First-principles data

At the AM05 level, a neutral missing palladium atom (14-fold site) in YPd8Cu4 [C2/m] (26-atom cell, μ_i = μ_i(pure element)) (remark: doubtful: it includes the strain energy of another functional's geometry) shows a formation enthalpy of 1.68 eV.

At the DFT (r2SCAN) level, diamond (C) shows a lattice parameter a of 3.563 angstrom, a theoretical density of 3.527 g/cm3, a nearest-neighbor distance averaged over all atoms of 1.543 angstrom and a mean interatomic distance between carbon and its 4 nearest neighbouring atoms of 1.543 angstrom. Measurements on C (Fd-3m) find a = 3.567 Å (diamond, natural diamond) and a density of 3.51 g/cm³ (cubic).

According to r2SCAN+rVV10, a neutral Co-on-Sc antisite in ScHfIrCo [F-43m] (32-atom cell, from the pure elements) (remark: doubtful: it includes the strain energy of another functional's geometry) has a formation enthalpy of 2.08 eV.

At the rev-vdW-DF2 level, a two-dimensional crystal of InVCGe [R3m] (3-layer stack) shows a cleavage energy of 0.50 J m-2.

According to DFT (r2SCAN), tin on the aluminum site in cubic Pt3Al (substitution level 1/8) has a lattice parameter a of 3.907 angstrom, a ⟨d⟩ from the doped site to its 12 NNs of 2.814 angstrom and a change in cell volume per atom of 1.367 %.

At the DFT-PBEsol level, palladium on the iron site in D019 Fe3Ga (substitution level 1/18) shows an energy of substitution of -0.08 eV.

At the r2SCAN+SOC level, the (11-20) surface of KScSe2 [R3m] (5.9 Å film) (remark: doubtful: it includes the strain energy of another functional's geometry) shows a surface energy γ of 0.61 J m-2.

According to AM05, a (101) slab of Ta5RhPt4 [P4/mmm] (d_slab = 11.1 Å) has a density of states N(E) averaged over approximately E_F ± 0.2 eV of 0.854 states/eV per atom.

According to LAK, C substituting for B in hR24-WB3 [R-3m] (1 in 24) has a density of states N(E) averaged over approximately E_F ± 0.4 eV of 0.117 states/eV per atom.

At the hybrid DFT (HSE06) level, Ba substituting for Sr in Sr2Mg4SnGe3 [C222] (1 in 6) (remark: doubtful) shows a density of states N(E) averaged over approximately E_F ± 0.4 eV of 0.148 states/eV per atom.

At the DFT (r2SCAN) level, the (100) surface of AgIn8 [I4/mmm] (14.7 Å film) shows an electron work function of 4.00 eV.

At the BEEF-vdW level, Sc5PdNi4 [P4/mmm] shows a calculated bandgap energy of 0.00 eV.

At the DFT (r2SCAN) level, tantalum on the zirconium site (next to 1 B and 5 N) in Zr5BN4 [I4/m] (substitution level 1/15) shows an energy of substitution of 1.54 eV.

According to DFT (r2SCAN), scheelite-type SrCrO4 has a formation energy per atom of -2.54 eV/atom. Experimentally, SrCrO4 (monoclinic, P21/c) has a formation enthalpy of -1435 kJ/mol.

According to BEEF-vdW, lutetium on the barium site (site 2 of 2) in 6H-BaRuO3 [P63/mmc] (substitution level 1/6) has a density of states N(E) averaged over approximately E_F ± 0.4 eV of 0.671 states/eV per atom.

At the r2SCAN+rVV10 level, a (10-10) slab of Sr2RuGa3 [P63/mmc] (d_slab = 14.9 Å) shows a density of states N(E) averaged over approximately E_F ± 0.2 eV of 0.543 states/eV per atom.

According to hybrid DFT (HSE06), a neutral missing nickel atom in W3Ni2N [P4132] (24-atom supercell) has a density of states N(E) averaged over approximately E_F ± 0.4 eV of 0.413 states/eV per atom.

At the vdW-DF3-opt2 level, GaAlBAs3 [Imm2] shows an orientationally averaged effective hole mass (harmonic average) of 0.169 m0.

At the N12 level, cadmium on the chromium site in A15 Cr3Ge (substitution level 1/24) shows a density of states N(E) averaged over approximately E_F ± 0.4 eV of 0.856 states/eV per atom, a spin polarization around the Fermi energy of 0.31 %, a net μ_spin per cell of 0.885 μB and a largest on-site spin moment of 0.465 μB.

At the SOGGA11 level, Nb11ReAl4 [Immm] (near configuration) shows a density of states N(E) averaged over approximately E_F ± 0.4 eV of 1.107 states/eV per atom.

At the r2SCAN+D3(BJ) level, a two-dimensional crystal of MgGa2Te4 [R-3m] (2-layer stack) shows a calculated minimum direct energy gap of 0.420 eV.

At the TM level, a (010) slab of NbCrTe5 [P21/m] (d_slab = 9.6 Å) shows a density of states N(E) averaged over approximately E_F ± 0.2 eV of 0.429 states/eV per atom, a spin polarization around the Fermi energy of 52.01 % and a largest on-site spin moment of 3.139 μB.

According to DFT-PBEsol, lead on the ruthenium site (site 2 of 3) in BiRu3O6 [R3] (substitution level 1/9) has a density of states N(E) averaged over approximately E_F ± 0.4 eV of 0.610 states/eV per atom.

According to DFT-PBEsol, Y5PtZn4 [P4/mmm] has a density of states N(E) averaged over approximately E_F ± 0.2 eV of 0.857 states/eV per atom.